Within r2SCAN, tetragonal (P42/nmc) Hf0.5Zr0.5O2 with Er on 18.8% of the cation sites and compensating vacancies on 4.69% of the O sites (stress-free, one quasi-random Hf13Zr13Er6O61 cell) (remark: the same calculation in r2SCAN+rVV10 missed its lab check; the tetragonal cell is distorted, and is tetragonal only on average; nearer to cubic than to tetragonal) is found to have a mean static relative permittivity at constant strain of 30.9, a lowest principal static dielectric constant at constant strain of 26.8, an intermediate principal value of the clamped static dielectric tensor of 27.0 and a greatest principal value of the static relative permittivity tensor at zero strain change of 38.9.
Within PBEsol, polar orthorhombic (Pca21) HfO2 with Sc on 12.5% of the cation sites and compensating vacancies on 3.12% of the O sites (stress-free, one quasi-random Hf28Sc4O62 cell) is found to have a mean static relative permittivity at constant strain of 22.5, an εa at fixed strain (static, long axis) of 20.3, a κ along b (static, fixed strain) of 23.0 and a clamped static relative permittivity along the polar axis c of 24.2.
SrHfO3 (perovskite, 8 f.u. cell, 1 Mg in place of Sr) (stress-free, space group Pm, pseudocubic axes a ≤ b ≤ c, single domain at 0 K and fixed strain) was studied in r2SCAN+rVV10 with PBEsol's Born charges and ε∞ (remark: this method missed its lab check), where its avg. static dielectric constant κ equals 25.2, its static dielectric constant along a equals 25.4, its zero-frequency dielectric constant for E ∥ b equals 25.2 and its static k value in the c direction equals 25.1.
Within LDA, monoclinic Hf0.5Zr0.5O2, space group P21/c (clamped to the polar phase's (011) plane at 0% biaxial strain, in its own lowest orientation, one quasi-random Hf16Zr16O64 cell) (remark: not checked against measurements) is found to have a mean static relative permittivity at constant strain of 22.7, a static permittivity normal to the film (at fixed strain, with its long axis at about 45° to the film's normal, its twofold axis in the film's plane and the normal within its acute angle) of 19.4, an average high-frequency dielectric constant ε∞ of 5.15, a lowest principal static dielectric constant at constant strain of 16.6, an intermediate principal value of the clamped static dielectric tensor of 23.9 and a greatest principal value of the static relative permittivity tensor at zero strain change of 27.6.